Compound & Space group & Case & Method & Remark & Result \\
\hline
AgHg2AlTe4 & I-42m & interstitial H & HSE06 hybrid DFT & further charges may be stable & transition level ε(1+/1-) measured from the VBM 0.92 eV; transition level ε(1+/1-) measured down from the CBM 0.05 eV \\
fergusonite LuTaO$_{4}$ & C2/c, monoclinic & vacant O site (VO), site 8f at 0.25 0.47 0.22 & DD-RSH-CAM & - & transition level ε(2+/1+) measured from the VBM 4.29 eV; transition level ε(2+/1+) measured down from the CBM 2.64 eV; transition level ε(1+/0) measured from the VBM 4.61 eV; transition level ε(1+/0) measured down from the CBM 2.33 eV; transition level ε(0/1-) measured from the VBM 5.93 eV; transition level ε(0/1-) measured down from the CBM 1.01 eV \\
RbOH·H$_{2}$O & Cmc2$_{1}$, orthorhombic & N on the O site (NO), site 4a at 0 0.47 0.1 & HSE06 hybrid DFT & - & transition level ε(1+/0) measured from the VBM 1.63 eV; transition level ε(1+/0) measured down from the CBM 4.51 eV; transition level ε(0/1-) measured from the VBM 2.27 eV; transition level ε(0/1-) measured down from the CBM 3.87 eV \\
Li$_{8}$PbO$_{6}$ & R$\bar{3}$, rhombohedral & Pb on the Li site (PbLi), site 6c at 0 0 0.35 & HSE06 hybrid DFT & - & transition level ε(3+/1+) measured from the VBM 2.01 eV; transition level ε(3+/1+) measured down from the CBM 2.07 eV \\